Pd, (111) film, about 11 Å thick by DFT-LDA => workfunction 5.62 eV